Calculated properties

Calculations on Cr$_{6}$HfP$_{4}$ in P$\bar{6}$m2, No. 187 with vdW-DF3-opt1 yield a cell volume per atom of 12.2 Å3/atom.